Simulation summary

interstitial O at the coincidence interface of Si-terminated NiSi2(111) with Ta-terminated WC-type TaN(0001), one solute atom per 0.88 nm², matched at 7:12 surface cells, rotated by 10.9°, TaN strained by -1% and -1%
functional: r²SCAN
remark: not checked against measurements; an idealized interface, with no sites tried inside the TaN; the host has moments that may be an artifact; the conductor would break within itself first
free-surface segregation energy (interstitial, bulk NiSi₂ reference, solute on the NiSi₂ fracture face, negative = binding): -1.34 eV

interstitial C at the metastable form of the coincidence interface of Si-terminated NiSi2(111) with O-terminated α-quartz SiO2(0001), one solute atom per 0.88 nm², matched at 7:4 surface cells, rotated by 19.1°, SiO2 strained by 2.4% and 2.4%
functional: r²SCAN
remark: not checked against measurements; an idealized interface, with no sites tried inside the SiO2; the partner has distorted; the clean interface may be only metastable; the conductor would break within itself first; the fracture surfaces are metastable; the bare oxygen-rich face may have a lower form
free-surface segregation energy (interstitial, bulk NiSi₂ reference, solute on the NiSi₂ fracture face, negative = binding): -2.90 eV

interstitial N at the metastable form of the coincidence interface of Si-terminated NiSi2(111) with N-terminated TiN(111), Γ = 1/0.88 atoms/nm², 7:12 interface supercell, twisted by 10.9°, TiN lattice strained -2.8% and -2.8%
functional: r²SCAN
remark: not checked against measurements; an idealized interface, with no sites tried inside the TiN; the clean interface may be only metastable; the conductor would break within itself first; the fracture surfaces are metastable
free surface segregation energy, bulk NiSi₂ interstitial site → TiN fracture surface (negative when surface-bound): -1.18 eV